formula, space group, functional, result
Nb3Al2, P4/mbm, r2SCAN, bulk modulus 166 GPa
La2Pt4Ga3, Cmce, r2SCAN, spread of the superconducting gap over the Fermi surface in r2SCAN 41 %; coherence length without defects in r2SCAN 36 nm; London penetration depth without defects in r2SCAN 99 nm; product of λ and the phonons' mean square energy in r2SCAN 95 meV²; logarithmic mean energy of the phonons that couple in r2SCAN 6.4 meV
LaCu2Al4Si, Pmm2, r2SCAN, shear modulus 60 GPa; Young's modulus 149 GPa
Cu2PS4, I-4, r2SCAN, largest atomic moment 0.19 μB; magnetisation 0.07 T; size of the spin polarisation at Fermi level 53 %; lead of parallel spins over the best other order 7 meV per magnetic atom
Pd2In3, P-3m1, r²SCAN+rVV10, "spin polarisation of the current, negative for the minority spin 0.00 %; root-mean-square Fermi velocity 9.85 10⁵ m/s; lowest plasma frequency of any direction 4.82 eV; resistivity times mean free path 14.8 10⁻¹⁶ Ω m²; resistivity times mean free path, along the best axis 13.1 10⁻¹⁶ Ω m²; resistivity times mean free path, along the worst axis 19.6 10⁻¹⁶ Ω m²"
Cu3InO6, Cmmm, r²SCAN+U, largest atomic moment 0.94 μB; magnetisation 0.00 T; lead of parallel spins over the best other order -26 meV per magnetic atom
Bi4Ta2O11, P-1, r²SCAN+rVV10, calculated least direct gap 3.25 eV
Ba4Hf3TiO12, P4/mmm, "HSE06, of the electrons alone, at long wavelengths", refractive index 2.096; birefringence 0.004
Ag2CdSiSe4, I-42m, r²SCAN+rVV10, net moment 0.00 μB/atom
Zn3TeSe2, Cc, perturbation theory (r²SCAN), "electronic permittivity, as AMSET was given it 7.0"
Cd2SnGeP4, I-4, "strained cells' levels (r²SCAN, without spin-orbit coupling)", holes' deformation potential 1.2 eV
Mo5B3, I4/mcm, r²SCAN with the coupling to phonons, "Sommerfeld coefficient γ in r2SCAN, with any correction for spin-orbit coupling 15.04 mJ/(mol K²)"